First-principles data

Formula & Symmetry & System & Method & Remark & Result & measured \\
\hline
cubic CsO4Cl & F-43m & +1.2% biaxial strain in the (111) plane & revPBE & - & lowest zone-center optical phonon frequency (negative if imaginary) 22.10 cm^-1 & - \\
Ag9Au5 & P3m1 & - & PET-OMAD-S (machine-learned potential) & - & lowest zone-center optical phonon frequency (negative if imaginary) 14.71 cm^-1 & - \\
barium calcium oxide (Ba4CaO5) & I4/mmm & - & rigid-ion Morse (force field) & - & lowest zone-center optical phonon frequency (negative if imaginary) -103.6 cm^-1 & - \\
tantalum molybdenum selenide (TaMoSe4) & P-6m2 & biaxially strained by +3% in the (0001) plane, cell otherwise fixed & PBE+D3(BJ) & - & lowest zone-center optical phonon frequency (negative if imaginary) 24.93 cm^-1 & - \\
lithium silver copper selenide (LiAg2CuSe2) & P-6m2 & - & PET-OMAD-S (machine-learned potential) & - & lowest zone-center optical phonon frequency (negative if imaginary) -73.93 cm^-1 & - \\
wurtzite AlAs & P63mc & - & PBEsol & - & lowest zone-center optical phonon frequency (negative if imaginary) 67.05 cm^-1; average ε∞ 9.504 & AlAs (zinc-blende, F-43m): electronic permittivity 8.2 \\
copper(II) bromide (CuBr2) & P-3m1 & - & r2SCAN+rVV10 & - & lowest zone-center optical phonon frequency (negative if imaginary) -72.23 cm^-1 & - \\
yttrium scandium aluminum nitride (YSc3AlN5) & R3m & - & r2SCAN & - & lowest zone-center optical phonon frequency (negative if imaginary) 114.5 cm^-1; average ε∞ 9.009; n_avg (long-wavelength limit, mean over directions) 3.001 & - \\
SnSi3 & P3m1 & +0.8% uniaxial strain along [11-20] & GFN1-xTB (tight binding) & - & lowest zone-center optical phonon frequency (negative if imaginary) 54.04 cm^-1 & - \\
α-cristobalite SiO2 & P41212 & at 1.5 GPa & Vashishta (force field) & - & lowest zone-center optical phonon frequency (negative if imaginary) 69.72 cm^-1 & - \\
Co-Ni-Al compound CoNiAl & F-43m & - & SevenNet-0 (machine-learned potential) & - & lowest zone-center optical phonon frequency (negative if imaginary) 214.0 cm^-1 & - \\
In3SbP2 & I-4m2 & -1% (110) biaxial strain & WC & - & lowest zone-center optical phonon frequency (negative if imaginary) 35.68 cm^-1 & - \\
Cs2Pb2Cl3I3 & P-4m2 & - & MACE-MPA-0 (machine-learned potential) & - & lowest zone-center optical phonon frequency (negative if imaginary) -88.74 cm^-1 & - \\
HfSn3Se8 & R-3m & - & MACE-MPA-0 (machine-learned potential) & - & lowest zone-center optical phonon frequency (negative if imaginary) 40.35 cm^-1 & - \\
Ge9Si5 & R3m & - & GFN1-xTB (tight binding) & - & lowest zone-center optical phonon frequency (negative if imaginary) 34.60 cm^-1 & - \\
Na-Eu-Cd compound NaEuCd2 & P4/mmm & - & SevenNet-l3i5 (machine-learned potential) & - & lowest zone-center optical phonon frequency (negative if imaginary) 41.87 cm^-1 & - \\
Ag2SnBr4Cl2 & I4/mmm & - & MACE-MPA-0 (machine-learned potential) & doubtful: it relaxed to a cell whose proportions differ from the given one's by over 8% & lowest zone-center optical phonon frequency (negative if imaginary) -93.56 cm^-1 & - \\
Si2GeSn & P-4m2 & - & LDA & - & lowest zone-center optical phonon frequency (negative if imaginary) 72.43 cm^-1 & - \\
Mo-Pt-Ni compound Mo2PtNi & P2/m & - & MACE-MPA-0 (machine-learned potential) & - & lowest zone-center optical phonon frequency (negative if imaginary) 47.72 cm^-1 & - \\
NiAs-type AlP & P63/mmc & +1% biaxial strain in the (0001) plane, other dimensions held & r2SCAN & - & lowest zone-center optical phonon frequency (negative if imaginary) 168.7 cm^-1 & - \\
C11b Cr2Al & I4/mmm & - & CHGNet 0.3.0 (machine-learned potential) & - & lowest zone-center optical phonon frequency (negative if imaginary) 174.6 cm^-1 & - \\
β-indium monoselenide & - & biaxially strained by +1.6% in the (0001) plane, cell otherwise fixed & r2SCAN+D4 & - & lowest zone-center optical phonon frequency (negative if imaginary) 14.89 cm^-1 & - \\
ZnSiN2 & R-3m & - & PET-OMat-S (machine-learned potential) & - & lowest zone-center optical phonon frequency (negative if imaginary) 85.20 cm^-1 & - \\
lithium bismuth sulfide (LiBiS3) & R-3c & - & PBE & - & lowest zone-center optical phonon frequency (negative if imaginary) -110.2 cm^-1 & - \\
sodium aluminum germanide (NaAlGe) & F-43m & - & r2SCAN & - & lowest zone-center optical phonon frequency (negative if imaginary) 244.3 cm^-1 & - \\
In4Sb3P & P-43m & - & PET-OMAD-S (machine-learned potential) & - & lowest zone-center optical phonon frequency (negative if imaginary) 42.25 cm^-1 & - \\
CoRu3GeSi3 & Pm & - & PET-OMat-S (machine-learned potential) & - & lowest zone-center optical phonon frequency (negative if imaginary) 118.9 cm^-1 & - \\
Ru-Cu compound Ru7Cu & P4/mmm & - & GFN1-xTB (tight binding) & doubtful: it relaxed to a cell whose proportions differ from the given one's by over 8% & lowest zone-center optical phonon frequency (negative if imaginary) -166.0 cm^-1 & - \\
titanium niobium tantalum carbide (TiNb2TaC4) & P2/m & - & PET-MAD-S 1.6 (machine-learned potential) & - & lowest zone-center optical phonon frequency (negative if imaginary) 106.6 cm^-1 & - \\
Ir-Pt compound IrPt & R-3m & +1.5% (10-10) biaxial strain & r2SCAN & - & lowest zone-center optical phonon frequency (negative if imaginary) 102.1 cm^-1 & - \\
ThCN & C2/m & -1% biaxial strain in the (100) plane & r2SCAN & - & lowest zone-center optical phonon frequency (negative if imaginary) 92.86 cm^-1; average ε∞ 6.591; n_avg (long-wavelength limit, mean over directions) 2.567 & - \\
Nb-Ni-Al compound NbNiAl2 & I-4m2 & -1.5% (001) biaxial strain & MACE-MPA-0 (machine-learned potential) & - & lowest zone-center optical phonon frequency (negative if imaginary) 120.8 cm^-1 & - \\